Simulation summary

formula & system & theory & remark & vertical level above valence band of bixbyite In2O3 (charge 0 to -1) [eV] & relaxation energy after the vertical transition (charge 0 to -1) [eV] & vertical level above valence band of bixbyite In2O3 (charge -1 to 0) [eV] & relaxation energy after the vertical transition (charge -1 to 0) [eV] & mass-weighted displacement ΔQ between the charge states (0/-1) [amu^½ Å] \\
\hline
interstitial hydrogen near the interface between amorphous Al$_2$O$_3$ and bixbyite In$_2$O$_3$(001) & bixbyite In$_2$O$_3$, d = 2.6 Å from interface 2, coordinated by 1 O for q = +1 and by 1 In for q = -1 & HSE06 & one site in one model; a metastable level; this method missed its lab check; includes rebonding & 3.42 & 1.24 & 1.00 & 1.18 & 7.2 \\